Computed values

PW6B95-D3(BJ)//ωB97X-D3(BJ) predicts that the reaction of HfF4 with HI to form HfF3I and HF in the gas phase (remark: the same calculation in ωB97M-V missed its lab check on transition metals' reaction enthalpies) has a heat of reaction ΔH at 298 K of 36.7 kJ/mol. rev-vdW-DF2 on r²SCAN+rVV10 geometries gives one K atom on defect-free freestanding single-layer 1H-WSe2 (remark: the same calculation in r2SCAN+rVV10 missed its lab check) an adsorption energy at the most stable site, relative to the isolated atom (positive = bound) of 0.89 eV and a ΔE_TS for atom permeation, referenced to the gas-phase atom of 7.35 eV. r²SCAN with spin–orbit coupling + Boltzmann transport with a constant mean free path gives AuBe5 [F-43m] (r2SCAN structure) (remark: the same calculation in r2SCAN missed its lab check) an ordinary Hall coefficient for ω_cτ ≪ 1 at 295 K (R_H < 0 for electrons) of -1.31 ×10⁻¹⁰ m³/C. r²SCAN-D4//ωB97X-D3(BJ) predicts that gas-phase negative ion formation via e⁻ + MoCl2(NH2) → MoCl(NH2)⁻ + Cl (remark: not checked against measurements; a ground state's spin is unsure) has a thermodynamic threshold (T = 0 K) of 3.15 eV. r²SCAN predicts that Zn-doped wurtzite Al0.75Sc0.25N with 12.5% cation substitution and compensating N vacancies on 4.17% of N sites (stress-free, one quasi-random Al30Sc12Zn6N46 cell, uniform polarization reversal through the layered hexagonal structure) (remark: the same calculation in r2SCAN+rVV10 missed its lab check; real films switch at far lower fields) has an ideal coercive field from the steepest point of the switching energy profile, forward of 13.8 MV/cm and a homogeneous-switching coercive field from the path's steepest slope, backward of 13.2 MV/cm. CCSD(T)//PBE0-D3(BJ) predicts that the gas-phase reaction MoOCl4 + HF → MoOFCl3 + HCl (remark: not checked against measurements) has a heat of reaction at 298 K (ΔH, negative if exothermic) of -4.9 kJ/mol. r²SCAN+rVV10 predicts that a free-standing (110) film of 8 cation layers cut from polar orthorhombic (Pca21) Hf0.5Zr0.5O2 (polar axis c, Hf and Zr in alternate planes, bare) (remark: this method missed its lab check) has an expansion (+) or contraction (−) of the 1–2 cation layer spacing relative to bulk (numbering starts at the outermost layer, both faces averaged) of -17.8 %, an expansion (+) or contraction (−) of the 2–3 cation layer spacing relative to bulk (numbering starts at the outermost layer, both faces averaged) of 8.1 %, an expansion (+) or contraction (−) of the 3–4 cation layer spacing relative to bulk (numbering starts at the outermost layer, both faces averaged) of -5.9 % and an expansion (+) or contraction (−) of the 4–5 cation layer spacing relative to bulk (numbering starts at the outermost layer, both faces averaged) of 3.5 %. r²SCAN predicts that the silicon self-interstitial in pentatitanium trisilicide [#193] (remark: not checked against measurements; uses lower magnetic states in which it wasn't relaxed) has a migration volume along c of 3.8 Å^3, an effective attempt frequency from the Vineyard formula, c direction of 320 THz and an absolute value of the imaginary vibrational frequency at the transition state for the jump along the c axis of 6.9 THz.